r2SCAN gives the V_Al–Zn_Al center in corundum (Al2O3) (ground-state configuration in each charge state) (remark: the spin is unsure; not checked against measurements) a trace of the relaxation volume tensor for q = -1, EF at the VBM of 7.6 Å^3 and a relaxation volume ΔV_rel of the -1 charge state, Fermi energy at the conduction band edge of -0.4 Å^3.